formula & system & theory & remark & ionization energy [eV] \\
\hline
GaAlTe2 & 2D form, under -0.8% of biaxial strain in its plane & PBEsol & doubtful & 5.4 \\
GaAl2N3 & (010)-oriented slab, about 14 Å thick ({110} on the underlying cubic axes) & PBEsol & - & 5.6 \\